Simulation summary

According to PBEsol, a fluorine dopant on a boron site (FB) in MnB2 (space group P6/mmm) (site fraction 1/16) has a near-Fermi-level density of states (DOS, window half-width ≈ 0.4 eV) of 0.358 states/eV per atom, a DOS spin polarization near E_F of -9.91 %, a total spin moment per cell of 2.341 μB and a maximum local spin moment of 2.311 μB.
At the HSE06+D3(BJ) level, a phosphorus dopant on a sulfur site (PS) (site 2 of 2) in Zr3S2Se4 (space group P3m1) (x_P = 25%) shows a calculated occupied-unoccupied gap of 0.000 eV.
According to HSE06, a bismuth dopant on a silicon site (BiSi) in Hf3SiO8 (space group P-43m) (site fraction 1/4) has a calculated widest band gap in the vicinity of the Fermi level of 2.356 eV, a calculated occupied-unoccupied gap of 1.246 eV, a total spin moment per cell of 1 μB and a maximum local spin moment of 0.180 μB.
According to r²SCAN, a neutral Pt vacancy (site 3 of 3) in Pt5In (space group C2/m) (36-atom cell, In-rich) has an E_f of 0.0 eV.
At the r2SCAN+D3(BJ) level, Hf4Se3STe4 (space group Cm) shows a volume of 28 Å³ per atom.
According to AM05, a cadmium dopant on a lutetium site (CdLu) in LuBi2O4I (space group P4/mmm) (site fraction 1/4) has a calculated widest band gap in the vicinity of the Fermi level of 1.337 eV and a calculated occupied-unoccupied gap of 0.000 eV.
At the rVV10 level, a carbon dopant on a sulfur site (CS) (4-fold site) in Bi2OS2 (space group P4/nmm) (x_C = 25%) (remark: doubtful: the result may have an error that comes from the set-up or the analysis) shows a ⟨d⟩ from the doped site to its 4 NNs of 2.779 Å.
According to HSE06+D3(BJ), HfSn2S3Se3 (space group R3) has a calculated widest band gap in the vicinity of the Fermi level of 1.143 eV and a calculated occupied-unoccupied gap of 1.143 eV.
At the GW (G0W0@r2SCAN) level, the (001) surface plane of B1 KBr (thickness t = 9.8 Å) (remark: doubtful) shows a freestanding-film absorptance A(589 nm) of 0.000 % and a freestanding-film absorptance A(193 nm) of 0.000 %.
According to r²SCAN, Pt5PdCo6 (space group Immm) has a magnetic moment per atom of 1.2 μ_B/atom.
At the r2SCAN+SOC level, a tin dopant on an antimony site (SnSb) (next to 4 Ga and 2 Sb) in In2Ga3Sb5 (space group F222) (site fraction 1/15) shows a near-Fermi-level density of states (DOS, window half-width ≈ 0.4 eV) of 0.383 states/eV per atom.
At the r²SCAN level, Bi substituting for Sb in SrCu2AsSb (space group P4/nmm) (1 in 8) shows a cell length a of 4.471 Å, a unit cell dimension c of 10.34 Å, a ⟨d⟩ from the doped site to its 5 NNs of 2.742 Å and a change in cell volume per atom of 0.613 %.
At the PBEsol+U level, the (010) surface plane of SrVO3 (space group P21/m) (thickness t = 7.9 Å) (remark: doubtful: it includes the strain energy of another functional's geometry) shows a surface energy per unit area of 0.7 J/m2.
According to r²SCAN, the (010) surface plane of V9W (space group P21/m) (thickness t = 8.4 Å) has a workfunction of 4.9 eV.
At the optB88-vdW level, Ta5B2Ge (space group I4/mcm) shows a near-Fermi-level density of states (DOS, window half-width ≈ 0.4 eV) of 0.351 states/eV per atom.
According to r2SCAN+D3(BJ), a neutral phosphorus-on-zinc antisite (PZn) in Fr4ZnP2 (space group R-3m) (relative to the pure elements, supercell of 28 atoms) (remark: doubtful: it includes the strain energy of another functional's geometry) has an E_f of 1.4 eV.
At the Stillinger-Weber (force field) level, the (010) surface plane of Cd2Zn3Se2Te3 (space group Cm) (thickness t = 8.6 Å) shows a surface energy per unit area of 0.7 J/m2.
According to HSE06, a hydrogen dopant on an oxygen site (HO) (site 3 of 4) in CaAl2O4 (space group P21/m) (x_H = 6.25%) has a calculated widest band gap in the vicinity of the Fermi level of 5.418 eV, a total spin moment per cell of 1 μB and a maximum local spin moment of 0.083 μB.
According to r²SCAN, ZrFeNiSi2 (space group I-4m2) has a minimum optical phonon frequency ω_min at the Γ point (imaginary modes negative) of 165.7 cm⁻¹.
According to MACE-MPA-0 (machine-learned potential), the (110) surface plane of FeZn (space group P4/mmm) (thickness t = 10.7 Å) has a surface energy per unit area of 1.5 J/m2.
At the PBEsol level, the (001) surface plane of K2PuCl6 (space group C2/m) (thickness t = 12.0 Å) shows a maximum local spin moment of 3.935 μB.
According to HSE06, Cd2Hg2ZnSe5 (space group I-4m2) has an E_f of -0.6 eV atom⁻¹.
At the MACE-MPA-0 (machine-learned potential) level, RhCo3 (space group R-3m) shows an E_f of 0.1 eV atom⁻¹.
At the r2SCAN+D3(BJ) level, HfSn3S8 (space group Cm) shows a volume of 23 Å³ per atom.